MgTi3N (Cmcm)
functional: r2SCAN
remark: metallic, and in good metals electrons carry most of the heat
bulk over shear modulus: 1.86
longitudinal sound speed: 6.70 km/s
transverse sound speed: 3.75 km/s
mean sound speed: 4.18 km/s
Debye temperature: 504 K
minimum lattice thermal conductivity: 1.3 W/(m K)